DFT results

Crystal; Space group; System; Functional; Remark; Result
vacancy-ordered double perovskite Rb₂TiCl₆; #225; -; PET-OMat-S (machine-learned potential); -; softest optical mode frequency at q = 0 (negative if unstable) 20.77 cm⁻¹
monoclinic ZrHf₅C₆; #12; -; DFT (PBE); -; volume per atom 12.6 Å^3/atom
rhombohedral ordered InP₀.₂Sb₀.₈; #160; -; r2SCAN meta-GGA; doubtful; density of states within about 0.2 eV of the Fermi energy 0.034 states/eV per atom
trigonal W₅MoN₆; #156; shear strain of +1.12% between the [0001] and [11̄00] directions; PET-OMAD-S (machine-learned potential); -; "strain energy per atom 0.267 meV atom⁻¹; shear stress τ 0.782 GPa"
monoclinic ScGaAl₂N₄; #6; biaxial ε∥ = +3%, (010) plane; r2SCAN meta-GGA; -; "softest optical mode frequency at q = 0 (negative if unstable) 148.8 cm⁻¹; mean clamped-ion dielectric constant 5.206; n∞ (orientational average) 2.282"
HfSiO4; I41md; -; DFT (PBE); -; electron effective mass 0.49 m_e
monoclinic ZnMnF₅; #15; -; PBE+U; -; "cell length a 8.795 Å; lattice parameter b 6.058 Å; cell length c 8.034 Å; cell angle beta (conventional cell) 118.9 degrees"
trigonal MgCd₂Se₂Te; #156; -; DFT (PBEsol); -; calculated minimum vertical band gap 0.647 eV